DFT results

1. zinc blende gallium monoarsenide, S-Si pair (S_As–Si_As), charge 0, atom: Si with 4 Ga at 2.37 to 2.39 Å, part of the defect: r²SCAN ΔSCF (remark: such values missed their lab check; one k-point can split like atoms by about 0.3 eV; the frozen core may make Si's shifts 10 to 20% too large) Si 2p XPS chemical shift vs. Si on the Ga site (q = +1) -2.70 eV, initial-state term of ΔEB(Si 2p) (reference: Si on the Ga site, defect charge +1) -2.65 eV, final-state component of the Si 2p CLS (vs. Si_Ga with q = +1) -0.05 eV
2. Al₂O₃/Si(001) stack, Si atom (bonded to 1 O at 1.63 Å and 3 Si at 2.35 to 2.43 Å; 3.5 Å from the defect's centre; 0.7 Å into the Si from the interface) at an O vacancy with added 2 H (charge +2; 1.0 Å into the amorphous Al2O3 from the interface) in a stack: r²SCAN ΔSCF on HSE06 geometries (remark: atoms' shifts narrowly missed their lab check; one small model of the interface; includes a wider rearrangement of the stack; the passivant doesn't stay bonded at the defect; the frozen core made Si's shifts 12% too large in test molecules) Si 2p core-level shift (CLS) referenced to the same atom in the defect-free cell -1.53 eV
3. HfO2 on Si(001), Si atom (bonded to 1 B at 2.04 Å and 3 Si at 2.35 to 2.37 Å; bonded to the added B; 1.8 Å into the Si from the interface) at a Si dangling bond (backed by two Si and one O) with B in place of the Si (charge 0; 1.1 Å into the Si from the interface) in a stack: HSE06 ΔSCF (remark: atoms' shifts narrowly missed their lab check; one small model of the interface; the frozen core made Si's shifts 12% too large in test molecules) Si 2p core-level shift (CLS) referenced to the same atom in the defect-free cell -0.03 eV
4. hafnon (hafnium(IV) silicate), vacancy-H pair (V_O–Hᵢ), charge +1, atom: Si with 1 H at 1.52 Å and 3 O at 1.61 Å, 1.5 Å from the defect: HSE06 ΔSCF on r²SCAN geometries (remark: such values missed their lab check; the H fills the vacancy; the frozen core may make Si's shifts 10 to 20% too large) binding-energy shift of the Si 2p photoemission peak from its position in the defect-free material 0.45 eV
5. Si₃N₄/GaN system (polar GaN orientations), Si atom (bonded to 4 N at 1.72 to 1.82 Å; 3.0 Å from the defect's centre; 4.1 Å into the amorphous Si3N4 from the interface at the Ga face (0001) of GaN) at an N vacancy (charge +3; 5.1 Å into the amorphous Si3N4 from the interface at the Ga face (0001) of GaN) in a stack: HSE06 ΔSCF (remark: atoms' shifts narrowly missed their lab check; one small model of the interface; includes a wider rearrangement of the stack; a lower structure may be missing; the frozen core made Si's shifts 12% too large in test molecules) Si 2p core-level shift (CLS) referenced to the same atom in the defect-free cell 1.61 eV
6. wurtzite gallium mononitride in P6₃mc, Be-Si pair (Be_Ga–Si_Ga), charge 0, atom: Si with 4 N at 1.75 to 1.81 Å, part of the defect: HSE06 ΔSCF on r²SCAN geometries (remark: such values missed their lab check; the frozen core may make Si's shifts 10 to 20% too large) Si 2p XPS chemical shift vs. Si on the Ga site (q = +1) -0.54 eV
7. SiO2 on Si(110), Si atom (bonded to 3 O at 1.62 to 1.63 Å and 1 Si at 2.55 Å; 1.3 Å from the defect's centre; 5.3 Å into the amorphous SiO2 from the other interface) at an O vacancy (charge 0; 5.5 Å into the amorphous SiO2 from the interface) in a stack: r²SCAN ΔSCF on HSE06 geometries (remark: atoms' shifts narrowly missed their lab check; one small model of the interface; the frozen core made Si's shifts 12% too large in test molecules) Si 2p core-level shift (CLS) referenced to the same atom in the defect-free cell -0.61 eV
8. amorphous SiO2 on amorphous InGaZnO4, Si atom (bonded to 4 O at 1.58 to 1.63 Å; 3.0 Å from the defect's centre; 2.9 Å into the amorphous SiO2 from the interface) at an O vacancy with added F (charge +1; 5.7 Å into the amorphous SiO2 from the interface) in a stack: HSE06 ΔSCF (remark: atoms' shifts narrowly missed their lab check; one small model of the interface; the frozen core made Si's shifts 12% too large in test molecules) Si 2p core-level shift with respect to the mean binding energy in the interior of a-SiO₂ without the defect -0.03 eV
9. fully strained Si on Si₀.₇₅Ge₀.₂₅(001), Si atom (bonded to 4 Si at 2.35 to 2.37 Å; 2.9 Å from the defect's centre; 7.6 Å into the Si0.75Ge0.25 from the interface) at interstitial H (charge -1; 7.7 Å into the Si0.75Ge0.25 from the interface) in a stack: PBEsol ΔSCF on HSE06 geometries (remark: atoms' shifts narrowly missed their lab check; one small model of the interface; the frozen core made Si's shifts 12% too large in test molecules) Si 2p core-level shift relative to the mean binding energy inside defect-free Si₀.₇₅Ge₀.₂₅ -0.25 eV, initial-state part of ΔEB(Si 2p) w.r.t. the mean EB of interior sites in Si₀.₇₅Ge₀.₂₅ with the defect absent -0.28 eV, screening part of ΔBE(Si 2p) vs. avg. BE inside defect-free Si₀.₇₅Ge₀.₂₅ 0.03 eV
10. Si4O5N2 on Si(001), Si atom (bonded to 1 O at 1.59 Å and 3 Si at 2.35 to 2.36 Å; bonded to the added O; 0.9 Å into the Si from the interface) at a Si dangling bond (backed by three Si, a model of the Pb1 centre) with added O (charge -1; 0.2 Å into the Si from the interface) in a stack: HSE06 ΔSCF (remark: atoms' shifts narrowly missed their lab check; one small model of the interface; the frozen core made Si's shifts 12% too large in test molecules) Si 2p binding energy shift with respect to the average in the interior of defect-free silicon 0.00 eV
11. nitrided SiO₂ on the (0001) and (000-1) faces of 4H-SiC, Si atom (bonded to 1 H at 1.47 Å, 2 O at 1.63 to 1.64 Å and 1 N at 1.72 Å; bonded to the added H; 1.8 Å into the amorphous SiO2 from the interface at the Si face (0001) of 4H-SiC) at an O vacancy with added H (charge -1; 1.6 Å into the amorphous SiO2 from the interface at the Si face (0001) of 4H-SiC) in a stack: PBEsol ΔSCF on HSE06 geometries (remark: atoms' shifts narrowly missed their lab check; one small model of the interface; a lower structure may be missing; the frozen core made Si's shifts 12% too large in test molecules; includes this model's interface dipole) shift in the silicon 2p core-electron binding energy from its mean inside the pristine 4H-SiC 0.70 eV, initial-state term of the Si 2p XPS chemical shift, measured from the mean peak position within the 4H-SiC of the defect-free model -0.25 eV, Si 2p binding energy shift due to final-state effects, relative to the average inside the 4H-SiC with the defect absent 0.95 eV
12. 4H-SiC in P63mc, O on C's site next to Si on C's site, 4H polytype, charge +2, on the C site with 4 Si at 1.88 to 1.90 Å and the C site with 4 Si at 1.89 Å, atom: Si with 4 Si at 2.14 to 2.18 Å, part of the defect: PBEsol ΔSCF on r²SCAN geometries (remark: such values missed their lab check; the frozen core may make Si's shifts 10 to 20% too large) Si 2p core-level shift with respect to the site-averaged pristine bulk value -1.91 eV
13. Si₃N₄/Si(111) stack, Si atom (bonded to 2 N at 1.76 to 1.79 Å and 2 Si at 2.32 to 2.52 Å; 1.1 Å from the defect's centre; 2.4 Å into the amorphous Si3N4 from the interface) at an N vacancy (charge -1; 2.2 Å into the amorphous Si3N4 from the interface) in a stack: r²SCAN ΔSCF on HSE06 geometries (remark: atoms' shifts narrowly missed their lab check; one small model of the interface; the frozen core made Si's shifts 12% too large in test molecules) Si 2p core-level shift (CLS) referenced to the same atom in the defect-free cell -1.33 eV
14. ZrO2/SiO2 on Si(001), Si atom (bonded to 2 O at 1.63 to 1.64 Å and 2 Si at 2.32 to 2.36 Å; 5.8 Å from the defect's centre; 0.5 Å into the Si from the Si/SiO2 interface at the channel's upper face) at interstitial H (charge -1; 2.8 Å into the amorphous SiO2 from the Si/SiO2 interface at the channel's upper face) in a stack: HSE06 ΔSCF (remark: atoms' shifts narrowly missed their lab check; one small model of the interface; atoms move off their sites; the frozen core made Si's shifts 12% too large in test molecules) Si 2p core-level shift (CLS) referenced to the same atom in the defect-free cell -0.06 eV
15. SiO₂ over Si₃N₄, Si atom (bonded to 1 O at 1.65 Å and 3 N at 1.72 to 1.76 Å; 3.0 Å from the defect's centre; 1.8 Å into the amorphous Si3N4 from the interface) at an N dangling bond (backed by two Si) with Se in place of the N (charge 0; 4.2 Å into the amorphous Si3N4 from the interface) in a stack: HSE06 ΔSCF (remark: atoms' shifts narrowly missed their lab check; one small model of the interface; the frozen core made Si's shifts 12% too large in test molecules) Si 2p core-level shift with respect to the mean binding energy in the interior of a-Si₃N₄ without the defect 0.37 eV
16. amorphous Hf0.5Zr0.5O2 on amorphous SiO2, Si atom (bonded to 4 O at 1.60 to 1.65 Å; 3.4 Å from the defect's centre; 2.3 Å into the amorphous SiO2 from the interface) at interstitial H (charge +1; 2.0 Å into the amorphous SiO2 from the interface) in a stack: HSE06 ΔSCF (remark: atoms' shifts narrowly missed their lab check; one small model of the interface; the frozen core made Si's shifts 12% too large in test molecules; not converged with the cell's size) Si 2p core-level shift (CLS) referenced to the same atom in the defect-free cell 0.24 eV
17. β-gallium sesquioxide in C2/m, Mg-Si pair (Mg_Ga–Si_Ga), charge 0, on the Ga site with 6 O at 1.94 to 2.07 Å and the Ga site with 4 O at 1.84 to 1.87 Å, atom: Si with 4 O at 1.63 to 1.67 Å, part of the defect: HSE06 ΔSCF on r²SCAN geometries (remark: such values missed their lab check; the frozen core may make Si's shifts 10 to 20% too large) Si 2p XPS chemical shift vs. Si on the Ga site (q = +1) -0.40 eV
18. SiO₂/Si₀.₇₅Ge₀.₂₅(001) stack with the Si₀.₇₅Ge₀.₂₅ coherently strained to silicon, Si atom (bonded to 1 H at 1.70 Å, 3 Si at 2.32 to 2.33 Å and 1 Ge at 2.56 Å; bonded to the added H; 7.7 Å into the Si0.75Ge0.25 from the interface) at interstitial H (charge -1; 8.7 Å into the Si0.75Ge0.25 from the interface) in a stack: PBEsol ΔSCF on HSE06 geometries (remark: atoms' shifts narrowly missed their lab check; one small model of the interface; the alloy is an ordered stand-in; the frozen core made Si's shifts 12% too large in test molecules) Si 2p core-level shift relative to the mean binding energy inside defect-free Si₀.₇₅Ge₀.₂₅ -0.45 eV, initial-state part of ΔEB(Si 2p) w.r.t. the mean EB of interior sites in Si₀.₇₅Ge₀.₂₅ with the defect absent -0.48 eV, screening part of ΔBE(Si 2p) vs. avg. BE inside defect-free Si₀.₇₅Ge₀.₂₅ 0.03 eV
19. HfO2/SiO2 on Si(110), Si atom (bonded to 4 O at 1.62 to 1.63 Å; 4.4 Å from the defect's centre; 1.1 Å into the amorphous SiO2 from the Si/SiO2 interface at the channel's lower face) at interstitial H (charge -1; 0.6 Å into the amorphous SiO2 from the SiO2/HfO2 interface nearest the channel's lower face) in a stack: r²SCAN ΔSCF on HSE06 geometries (remark: atoms' shifts narrowly missed their lab check; one small model of the interface; the frozen core made Si's shifts 12% too large in test molecules) Si 2p core-level shift (CLS) referenced to the same atom in the defect-free cell -0.16 eV
20. monoclinic hafnium(IV) oxide, Si-Si pair (Si_Hf–Si_Hf), charge -2, atom: Si with 4 O at 1.66 to 1.72 Å, part of the defect: r²SCAN ΔSCF (remark: such values missed their lab check; the frozen core may make Si's shifts 10 to 20% too large) Si 2p XPS chemical shift vs. Si on the Hf site (q = 0) -0.68 eV, initial-state term of ΔEB(Si 2p) (reference: Si on the Hf site, defect charge 0) -0.59 eV, final-state component of the Si 2p CLS (vs. Si_Hf with q = 0) -0.09 eV
21. SiO2 on the polar faces of GaN, Si atom (bonded to 3 O at 1.60 to 1.97 Å and 1 Si at 2.39 Å; 0.9 Å from the defect's centre; 2.0 Å into the amorphous SiO2 from the interface at the N face (000-1) of GaN) at an O vacancy (charge 0; 2.7 Å into the amorphous SiO2 from the interface at the N face (000-1) of GaN) in a stack: r²SCAN ΔSCF on HSE06 geometries (remark: atoms' shifts narrowly missed their lab check; one small model of the interface; the frozen core made Si's shifts 12% too large in test molecules) Si 2p core-level shift (CLS) referenced to the same atom in the defect-free cell 0.01 eV
22. SiO₂/Si₀.₅Ge₀.₅(001) stack with the Si₀.₅Ge₀.₅ coherently strained to silicon, Si atom (bonded to 3 O at 1.62 to 1.66 Å and 1 Si at 2.47 Å; 1.3 Å from the defect's centre; 5.6 Å into the amorphous SiO2 from the interface) at an O vacancy (charge 0; 5.6 Å into the amorphous SiO2 from the interface) in a stack: r²SCAN ΔSCF on HSE06 geometries (remark: atoms' shifts narrowly missed their lab check; one small model of the interface; the alloy is an ordered stand-in; the frozen core made Si's shifts 12% too large in test molecules) Si 2p core-level shift (CLS) referenced to the same atom in the defect-free cell -0.62 eV
23. wurtzite AlN in P63mc, Sc on Al's site next to Si on Al's site, charge +1, atom: Si with 4 N at 1.75 to 1.78 Å, part of the defect: HSE06 ΔSCF on r²SCAN geometries (remark: such values missed their lab check; the frozen core may make Si's shifts 10 to 20% too large) Si 2p XPS chemical shift vs. Si on the Al site (q = +1) -0.12 eV
24. a-HfO₂/a-SiO₂ capacitor with TiN(001) top and bottom electrodes and an extra 1.7 O atoms per nm², Si atom (bonded to 3 O at 1.66 to 1.69 Å and 1 Ti at 2.87 Å; 1.1 Å from the defect's centre; 3.0 Å into the amorphous SiO2 from the electrode's outer plane) at an O vacancy (2.0 Å into the amorphous SiO2 from the electrode's outer plane) in a stack: r²SCAN ΔSCF (remark: atoms' shifts narrowly missed their lab check; one small model of the interface; the stack has a lower, rebuilt form; the shift's zero is unsure by a few tenths of an eV; the frozen core made Si's shifts 12% too large in test molecules) ΔEB(Si 2p) relative to the mean EB 3 to 5.5 Å from the metal in amorphous SiO₂ without the defect -2.24 eV